Crystal  Symmetry  Case  Method  Result  measured
ZnS  R3m  Br substituting for S, under -1% of biaxial strain in the (111) plane, 1 in 16  DFT (PBE)  computed maximum bandgap in the neighbourhood of the Fermi energy 2.039 eV; computed HOMO-LUMO energy gap ΔEHL 0.000 eV  undoped ZnS (phase not stated): band gap = 3.66 eV (direct, bulk)
trigonal S2 Ti1  #164  two-dimensional (2D) nanosheet, 3-layer stack  PBE+D3(BJ)  cleaving energy 0.6 J m-2  -